Calculated properties

Q: What does r²SCAN+rVV10 give for LiGeSbTe3 [P1]?
A: The formation energy is -0.35 eV/atom.

Task: estimate the DFT (r2SCAN) result for Li2WO4(IV).
Answer: formation energy -2.42 eV/atom
In the lab, Li2WO4 (R-3) shows a formation enthalpy of -1603 kJ/mol.

Task: estimate the DFT (r2SCAN) result for BaAs2O6 [C2/c].
Answer: formation energy -1.90 eV/atom

Q: What does HSE06+D3 give for Bi2SnTe4 [R-3m]?
A: The formation energy is -0.28 eV/atom.
In experiments on Bi2SnTe4 (R-3m), the formation enthalpy is -170.5 kJ/mol (298 K, EMF).